DFT results

Formula  Space group  Theory  Energy of formation [eV/atom]
MgAg2SiTeSe3  Cm, monoclinic  PET-OMat-S (machine-learned potential)  -0.44